Calculated properties

crystal, case, theory, remark, result
adsorbate-free W(110), "Cl atom (in Cl4W; bonded to W, and to 2 W of the surface) of reacted WCl6 (split into Cl4W (on W) and 2 × Cl (on W)), areal coverage of 0.88 per square nanometer", r²SCAN ΔSCF on r²SCAN+rVV10 geometries, not checked against measurements; other products may be lower, "Cl 2p3/2 binding energy shift relative to Cl bonded to W in gas-phase WCl6 (work function of the adsorbate-free surface added) -1.35 eV; Cl 2p3/2 BE shift, initial-state part (adsorbate-free surface WF added, reference: Cl bonded to W in gas-phase WCl6) 0.90 eV; electronic relaxation part of the work-function-corrected chlorine 2p3/2 XPS shift vs. Cl attached to W in WCl6 vapour (Φ of the adsorbate-free surface added) -2.25 eV"
"hydroxylated α-Al2O3(0001), with 5.1 terminal OH and 5.1 bridging OH per nm²", "Cl atom (bonded to Hf; one of 2 alike) of intact adsorbed HfCl4, coverage 0.73 per nm²", PBEsol ΔSCF on r²SCAN+rVV10 geometries, not checked against measurements; a bond of the surface opens, Cl 2p3/2 XPS chemical shift referenced to the Cl atom bonded to Hf in the free HfCl4 molecule -1.58 eV
α-cristobalite SiO2(101) with OSiMe3 and OH coverages of 2.4 and 2.4 nm⁻², "Cl atom (bonded to Ta; Cl-Ta 2.32 Å; one of 4 alike) of intact adsorbed TaCl5, areal coverage of 0.61 per square nanometer", r²SCAN ΔSCF on r²SCAN+rVV10 geometries, not checked against measurements; one of several forms of this termination, "core-level Cl 2p3/2 binding-energy shift relative to Cl bonded to Ta in gaseous TaCl5, a mean over 5 such atoms -2.03 eV; ΔEIS(Cl 2p3/2) relative to Cl bonded to Ta in gaseous TaCl5, averaged over 5 such Cl atoms -1.12 eV; final-state (screening) contribution to the Cl 2p3/2 binding-energy shift relative to Cl bonded to Ta in gaseous TaCl5, averaged over 5 such atoms -0.91 eV"
"Ge(100)-(2×1) with every dimer capped by one SH and one H, the SH groups aligned on one side of the row", "Cl atom (in Cl3Hf; bonded to Hf; Cl-Hf 2.38 Å; one of 2 alike) of the adsorbed product of the step S-H* + HfCl4 → S-HfCl3* + HCl, areal coverage of 0.78 per square nanometer", r²SCAN ΔSCF on r²SCAN+rVV10 geometries, not checked against measurements; the product may have lower forms, Cl 2p3/2 XPS chemical shift referenced to the Cl atom bonded to Hf in the free HfCl4 molecule -2.55 eV; initial-state contribution to the Cl 2p3/2 core-level shift relative to Cl bonded to Hf in gas-phase HfCl4 -0.76 eV; core-hole screening part of the Cl 2p3/2 CLS relative to Cl bonded to Hf in an isolated HfCl4 molecule -1.79 eV
bare silicon (111) in the adatom and rest-atom (2×2) reconstruction, "Cl atom (bonded to Si of the surface) of reacted MoO2Cl2 (split into ClMoO2 (on Si) and Cl (on Si)), areal coverage of 0.65 per square nanometer", PBEsol ΔSCF on r²SCAN+rVV10 geometries, "not checked against measurements; the real surface's full reconstruction is left out; other products may be lower; less sure, as electrons probably drifted into a level that the hole pulls down", Cl 2p3/2 XPS chemical shift referenced to the Cl atom bonded to Mo in the free MoO2Cl2 molecule -2.75 eV
amorphous HfO2 with a surface OH density of 6.7 nm⁻², "Cl atom (bonded to Ge, and to Hf of the surface) of intact adsorbed GeCl4, areal coverage of 0.84 per square nanometer", HSE06 ΔSCF on r²SCAN+rVV10 geometries, "not checked against measurements; one small patch, and a learned potential made the glass; at best metastable, as a reacted form is lower", Cl 2p3/2 XPS chemical shift referenced to the Cl atom bonded to Ge in the free GeCl4 molecule -3.42 eV
adsorbate-free Ir(111), "Cl atom (bonded to W) of intact adsorbed WOCl4, areal coverage of 0.98 per square nanometer", r²SCAN ΔSCF on r²SCAN+rVV10 geometries, "not checked against measurements; partly dissociated, with a bond stretched by over 18%; at best metastable, as a reacted form is lower; a charge-transfer final state, so the main line may lie higher", Cl 2p3/2 binding energy shift relative to Cl bonded to W in gas-phase WOCl4 (work function of the adsorbate-free surface added) -2.43 eV; electronic relaxation part of the work-function-corrected chlorine 2p3/2 XPS shift vs. Cl attached to W in WOCl4 vapour (Φ of the adsorbate-free surface added) -2.07 eV
bare (111) face of Cu2O, "Cl atom (in Cl4Si2; bonded to Si, and to Cu of the surface) of reacted Si2Cl6 (split into Cl4Si2 (on Cu and O) and 2 × Cl (on Cu)), areal coverage of 0.81 per square nanometer", r²SCAN ΔSCF on r²SCAN+rVV10 geometries, "not checked against measurements; another termination may be more stable; the surface is metastable, as it has a lower form; other products may be lower", Cl 2p3/2 XPS chemical shift referenced to the Cl atom bonded to Si in the free Si2Cl6 molecule -1.35 eV; initial-state contribution to the Cl 2p3/2 core-level shift relative to Cl bonded to Si in gas-phase Si2Cl6 0.53 eV; core-hole screening part of the Cl 2p3/2 CLS relative to Cl bonded to Si in an isolated Si2Cl6 molecule -1.88 eV